Calculated properties

## Sn_2 supported on Si(100)(2×1)-H, two H per dimer (one on each dimer atom), lowest form found, unreacted with the surface
r2SCAN+rVV10 results
remark: this method missed its lab check; rests on an intact structure that is metastable against reacting with the surface; the flat form isn't level
average energy per atom needed to remove all atoms of the cluster from the surface to vacuum as free atoms: 1.92 eV